{"compound": "Pb3SnTe4", "space_group": "P4/mmm, no. 123", "system": "Sb substitutional on Pb (Sb_{Pb}) (site 2 of 2), 1 of 12 replaced", "method": "DFT-PBEsol", "substitution energy E_sub [eV]": 1.1}
{"compound": "(11-20)-oriented CdInAlO4 surface", "space_group": "R3m, no. 160", "system": "6.6 Å slab", "method": "DFT-PBEsol", "surface energy [J m⁻²]": 0.9}